Simulation summary

At the r²SCAN level, Pb on the Bi site (site 1 of 2) in a sheet of Bi2InSbTe6 (substituted fraction x = 1/4) shows an a-axis lattice constant of 4.343 Å, a length of lattice vector b of 7.583 Å, a thickness between the outermost atoms of 7.380 Å, an average distance from the impurity site to the 6 nearest atoms of 3.174 Å and a change in the in-plane area per atom of 0.454 %.
According to MACE-MPA-0 (machine-learned potential), Fe substituting for Ru in ThRu2 (I41/amd) (under +1% of biaxial strain in the (001) plane, 1 in 16) has an energy of substitution of 0.15 eV.
At the GGA-PBEsol level, P on the N site (next to 3 Ti and 3 V) in N3TiVZr (P3m1) (substituted fraction x = 1/12) shows an energy of substitution of 2.36 eV.
At the GGA-PBEsol level, a (111) thin film of molybdenum (roughly 8 Å in thickness, outermost Mo sites occupied by Fe) shows a theoretical electronic band gap of 0.00 eV.
At the HSE06@PBE level, the (001) face of silicon (H-passivated thin film, t = 20.4 Å) shows a theoretical minimum direct band gap of 1.426 eV. Measurements on bulk Si (diamond, Fd-3m) find a smallest direct gap of 3.4 eV (approximate).
At the PBE+D3(BJ) level, Te substituting for I in rock-salt RbI (Fm-3m) (1 in 16) (remark: doubtful: it includes the strain energy of another functional's geometry) shows an energy of substitution of 3.04 eV.
At the GGA-PBE level, TaNbP2 (Cm) shows a shortest interatomic distance d_min of 2.535 Å.
According to LDA, a neutral Ti monovacancy in N2TaTi (P-3m1) (36 atoms per supercell) has a N(E) within ~0.4 eV of EF of 0.501 states/eV per atom.